With HSE06, we obtain for S 2p3/2 in BaTeS₃ (space group Pnma) a binding energy EB (E_VBM = 0) of 160.02 eV.

With r²SCAN, we obtain for SrCa₃Sn₄O₁₂ (space group Pm) a maximum longitudinal piezoelectric coefficient e33* of 0.19 C/m2, a longitudinal piezoelectric d constant maximised over direction of 1.0 pC/N, a maximum shear piezoelectric coefficient d of 2.2 pC/N, a magnitude of dh of 0.2 pC/N, a largest longitudinal piezoelectric voltage constant of 7.3 mV m/N and a largest squared electromechanical coupling coefficient for thickness vibration of 0.1 %.

Calculations on YOF (space group Pnma) (at 300 K) with r²SCAN yield a lattice component of thermal conductivity (κl) of 8.0 W m⁻¹ K⁻¹, an isotopically pure κph of 8.0 W m⁻¹ K⁻¹, a κL at 100 nm grain size of 5.7 W m⁻¹ K⁻¹, a thermal diffusivity of the lattice of 3.0 mm²/s, a CV of 2.63 MJ/(m³ K) and a heat-capacity-weighted anharmonic phonon linewidth as a percentage of frequency of 2.4.

With r2SCAN + SOC, we obtain for Cu₂SnSe₂S (space group Cmc2₁) (remark: The undoped crystal's own electrons and holes change the coefficient by 10 μV/K or more up to 10¹⁹ per cm³ at 300 K, up to 10²⁰ at 600 K and up to 10²⁰ at 900 K, and the second set's often at heavier doping and lower temperature too. Those values, of which some even have their sign reversed, hang on the gap, and on giving electrons and holes the same relaxation time. r2SCAN usually makes a gap too narrow. HSE06 gives these bands a gap of 0.43 eV) a Seebeck coefficient S of the undoped material at 300 K of -78 uV/K, a Seebeck coefficient S of the undoped material at 600 K of -75 uV/K and a Seebeck coefficient S of the undoped material at 900 K of -69 uV/K.

With r2SCAN + SOC, we obtain for mobile electrons in BiSb₃Te₆ (space group R3m) (remark: The undoped crystal's own electrons and holes change the coefficient by 10 μV/K or more up to 10¹⁹ per cm³ at 300 K, up to 10¹⁹ at 600 K and up to 10²⁰ at 900 K, and the second set's often at heavier doping and lower temperature too. Those values, of which some even have their sign reversed, hang on the gap, and on giving electrons and holes the same relaxation time. r2SCAN usually makes a gap too narrow. HSE06 gives these bands a gap of 0.12 eV) a thermoelectric power (TEP) at 300 K with doping of 1e+18 per cubic centimetre of 72 uV/K, a thermoelectric power (TEP) at 300 K with doping of 1e+19 per cubic centimetre of -164 uV/K and a thermoelectric power (TEP) at 300 K with doping of 1e+20 per cubic centimetre of -59 uV/K.

Calculations on YHf₂F₁₁ (space group Ibam) with r²SCAN yield an Y RMS displacement per axis at 0 K of 0.034 Å, a Hf RMS displacement per axis at 0 K of 0.028 Å and a F RMS displacement per axis at 0 K of 0.067 Å.

With r²SCAN, we obtain for ScMo2O7F (space group P2/c) (at 300 K) a cubic force at classical thermal amplitudes (% of harmonic) of 15, a 100 × τ_4ph⁻¹/τ_total⁻¹ for heat-carrying modes of 8 and a Wigner coherence term as a percentage of total κL of 12.

Calculations on alpha-UO₂(OH)₂ (at 300 kelvin) with r2SCAN+rVV10 yield a phonon thermal conductivity along the a axis of 8.4 W m⁻¹ K⁻¹, a lattice thermal conductivity along the b axis of 5.8 W m⁻¹ K⁻¹ and a lattice thermal conductivity along the c axis of 7.1 W m⁻¹ K⁻¹.

Calculations on CaNiGe₂O₆ (space group C2/c) with r2SCAN+U yield a Ca RMS displacement per axis at 298 K of 0.083 Å, a Ni RMS displacement per axis at 298 K of 0.070 Å, a Ge RMS displacement per axis at 298 K of 0.066 Å and an O RMS displacement per axis at 298 K of 0.084 Å.

Calculations on CdGa2Cl8 (space group C2/m) with r2SCAN+rVV10 yield a root-mean-square displacement of chlorine atoms along a at 298 K of 0.177 Å, a root-mean-square displacement of chlorine atoms along b at 298 K of 0.200 Å and an rms vibrational amplitude of chlorine in the c direction at 298 K of 0.175 Å.

With r2SCAN+U, we obtain for Cu₃MgFe₂O₈ (space group R-3m) (at 300 kelvin) a cubic force at classical thermal amplitudes (% of harmonic) of 20, a 100 × τ_4ph⁻¹/τ_total⁻¹ for heat-carrying modes of 4 and a Wigner coherence term as a percentage of total κL of 6.

With r²SCAN, we obtain for LaYGa₂O₆ (space group Pmc2₁) a La RMS displacement per axis at 298 K of 0.067 Å, an Y RMS displacement per axis at 298 K of 0.068 Å, a Ga RMS displacement per axis at 298 K of 0.060 Å and an O RMS displacement per axis at 298 K of 0.076 Å.

Calculations on electrons in Ga2TiO5 (space group P21) with HSE06 + SOC yield a thermoelectric power (TEP) at 300 K with doping of 1e+18 per cubic centimetre of -599 uV/K, a thermoelectric power (TEP) at 300 K with doping of 1e+19 per cubic centimetre of -401 uV/K, a thermoelectric power (TEP) at 300 K with doping of 1e+20 per cubic centimetre of -211 uV/K and a thermoelectric power (TEP) at 300 K with doping of 1e+21 per cubic centimetre of -62 uV/K.

With HSE06 + SOC, we obtain for hole-type charge carriers in LaCuSe₂ (space group P2₁/c) a thermoelectric power (TEP) at 300 K with doping of 1e+18 per cubic centimetre of 394 uV/K, a thermoelectric power (TEP) at 300 K with doping of 1e+19 per cubic centimetre of 207 uV/K, a thermoelectric power (TEP) at 300 K with doping of 1e+20 per cubic centimetre of 74 uV/K and a thermoelectric power (TEP) at 300 K with doping of 1e+21 per cubic centimetre of 38 uV/K.

Calculations on MnWO₄ (space group P2/c) (at 600 kelvin) with r2SCAN+U yield a median heat-carrier speed in the least thermally conductive direction of 1.8 km s⁻¹ and a median lifetime of the phonons responsible for heat conduction along the hardest heat-flow direction of 3.9 ps.

With r²SCAN, we obtain for PrY3S6 (space group P21/m) an ε_inf of 6.27, an ionic dielectric constant of 9.10, a RI of 2.50, a birefringence δ of 0.044, a R (below Eg) of 0.184 and an electronic polarizability volume of 36.4 Å³ per formula unit.